According to r2SCAN, the neutral V(Na) defect (site 1 of 3) in Na14Mn2O9 [P-3] (25-atom cell, from the pure elements) has a ΔE_f of 0.79 eV. At the r2SCAN+D3(BJ) level, a sheet of BiSbTe3 [P2/m] (2 layers) shows an average nearest-neighbour interatomic distance of 3.042 Å, a geometric thickness (center to center of the outermost atoms) of 17.93 Å and an average layer spacing d_avg of 10.44 Å. At the r2SCAN level, a (10-10) slab of ZrHfC2 [R-3m] (3.8 Å film) shows a specific surface energy of 2.90 J m-2. At the mBJ level, the neutral Sb(In) defect (site 2 of 3) in In3Al3As5Sb [Cm] (36-atom cell) shows a computed largest energy gap near the Fermi level of 0.527 eV and a computed ε(lowest unoccupied) − ε(highest occupied) of 0.000 eV. At the r2SCAN+D3(BJ) level, a (001) slab of GeO2 [C2/m] (19.2 Å film) (remark: doubtful: it includes the strain energy of another functional's geometry) shows a specific surface energy of 0.75 J m-2. At the r2SCAN level, the Hg(In) defect in Sr2Pd2In [P-1] (1 in 6) shows a substitution energy E_sub of 0.33 eV. According to LDA, the Si(Ge) defect (10-fold site) in MoGe2 [Pnma] (12.5% Si) has a density of states within about 0.4 eV of the Fermi energy of 0.137 states/eV per atom. According to rev-vdW-DF2, a (11-20) slab of TiTaSi2 [R-3m] (5.4 Å film) has a vacuum work function of 4.69 eV.